Computed values

formula  symmetry  case  method  distance between the B-As neighbours that the load stretches most (at 0% tensile strain) [Å]  distance between the B-As neighbours that the load stretches most (at 1.2% tensile strain) [Å]  distance between the B-As neighbours that the load stretches most (at 3% tensile strain) [Å]  distance between the B-As neighbours that the load stretches most (at 6% tensile strain) [Å]  distance between the B-As neighbours that the load stretches most (at 9% tensile strain) [Å]  distance between the B-As neighbours that the load stretches most (at 12% tensile strain) [Å]
BAs (boron arsenide)  F-43m  uniaxial strain ⊥ (110), zero transverse strain  DFT-r2SCAN  2.072  2.086  2.108  2.146  2.187  2.227